Calculated properties

crystal; space group; case; method; remark; result; observed
monoclinic ordered W0.75Mo0.25Si2; P2/m; -; SCAN; -; electronic density of states near the Fermi level (within about 0.4 eV) 0.090 states/eV per atom; -
WMoGe2Si2; Cmmm; neutral Ge vacancy, 36-atom cell; PBE; -; electronic density of states near the Fermi level (within about 0.4 eV) 0.318 states/eV per atom; -
TiAu4; C2/m; Mo substituting for Ti, 1 in 6; PBE; -; "lattice parameter a 9.287 Å; lattice constant b 4.030 Å; c 6.572 Å; mean distance between the dopant and its 12 nearest neighbours 2.904 Å; change in cell volume per atom 0.255 %"; -
tetragonal ZnAuLa2; P4/mmm; -; PBE; without LO-TO splitting; ω_max(Γ) 111 cm-1; -
CoNi2Si6; Immm; (001) surface, 17.1 Å film; PBE; -; electronic density of states near the Fermi level (within about 0.2 eV) 0.177 states/eV per atom; -
monoclinic InAlSc2Si4O14; C2; -; PBEsol; -; ΔHf -2.95 eV/atom; -
tetragonal Hg4RbAs3; P4/mmm; -; PBEsol+D3(BJ); -; electronic density of states near the Fermi level (within about 0.4 eV) 0.379 states/eV per atom; -
orthorhombic NbBiTe4; Imma; -; SevenNet-l3i5+D3(BJ) (machine-learned potential); -; atomic volume 31.5 Å^3/atom; -
CoNi3Si8; Cmmm; Mn substituting for Ni (site 1 of 2), 1 in 6; r2SCAN; doubtful: it includes the strain energy of another functional's geometry; ΔE_sub 0.86 eV; -
rhombohedral VHf3N4; R-3m; zirconium substituting for hafnium (Zr_Hf) (site 1 of 2), 16.7% Zr doping; PBEsol; -; electronic density of states near the Fermi level (within about 0.4 eV) 0.454 states/eV per atom; -
NbPSe; Immm; (001) surface, 18.6 Å film; r2SCAN; -; γ_surf 1.08 J/m^2; -
θ-Al2O3; C2/m; (001) surface, 16.3 Å film; PBEsol; doubtful: it includes the strain energy of another functional's geometry; γ_surf 2.09 J/m^2; Al2O3 (phase not stated): mean surface energy = 0.905 J/m² (polycrystal)
2H-SnS2; P-3m1; sheet, 2 layers; PBEsol+D3; -; EA 5.19 eV; SnS2 (P-3m1): electron affinity = 4.16 eV (single crystal, 300 K, slight surface contamination, possible band bending, XPS and IPES)
CuPt-ordered In0.5Ga0.5Sb; R3m; -; PBE; -; ΔHf -0.12 eV/atom; -
trigonal GaInAsSb; P3m1; neutral gallium on the antimony site (GaSb), 36-atom supercell, elemental reference states; PBEsol; -; energy of formation 1.12 eV; -
CSi3; R3m; (11-20) surface, 6.8 Å film; PBE; -; "mean nearest-neighbour (NN) spacing 1.992 Å; geometric slab thickness excluding atomic radii 6.535 Å; shortest interatomic distance 1.845 Å"; -
monoclinic Pt6Mo2W; C2/m; neutral tungsten on the molybdenum site (WMo), 27-atom supercell; PBEsol; -; "average displacement of first-nearest-neighbor atoms away from the defect site -0.001 Å; maximum host-atom displacement 0.010 Å"; -
cubic TiSc3N4; Pm-3m; indium substituting for titanium (InTi), on 1 of 4 sublattice sites; PBE; -; ΔE_sub 4.57 eV; -
tetragonal ordered Hf0.75Zr0.25O2; P-4m2; -; LDA; -; "lattice parameter a 3.542 Å; c 10.18 Å"; -
monoclinic As2Se3; -; 2D sheet, 3-layer; PBE+D3(BJ); -; cleavage energy Ecl 0.47 J/m^2; -
TaSi2; -; (0001) slab, approximately 9 Å thick; PW91; -; electronic density of states near the Fermi level (within about 0.2 eV) 0.795 states/eV per atom; -
orthorhombic ordered Sn0.5Si0.5O2; C2221; -; PBE; -; atomic volume 17.4 Å^3/atom; -
cubic ordered Hf0.25Zr0.75N; Pm-3m; sulfur substituting for nitrogen (SN) (next to 6 Zr), on 1 of 32 sublattice sites; PBEsol; -; electronic density of states near the Fermi level (within about 0.4 eV) 0.316 states/eV per atom; -
tetragonal AlNi; P4/mmm; iron substituting for nickel (FeNi), biaxial ε∥ = -1% on (001), 25% Fe; PBE; -; "lattice parameter a 2.864 Å; c 2.922 Å; mean distance between the dopant and its 8 nearest neighbours 2.497 Å; change in cell volume per atom -0.590 %"; -